Computed values

Q: What does G0W0 from r2SCAN give for Ge3TeSe2 in P3m1?
A: The theoretical minimum direct G0W0 band gap without excitonic effects is 0.81 eV.

Q: What does G0W0 from r2SCAN give for SrSn3Te4 in P4/mmm?
A: The theoretical minimum direct G0W0 band gap without excitonic effects is 0.59 eV.

Task: estimate the G0W0 from r2SCAN result for Sr3Lu4O9 in No. 155.
Answer: theoretical minimum direct G0W0 band gap without excitonic effects 5.19 eV

Q: What does G0W0 from r2SCAN give for Sm(OH)2Br in No. 11 (remark: 4f levels left out)?
A: The theoretical minimum direct G0W0 band gap without excitonic effects is 6.85 eV.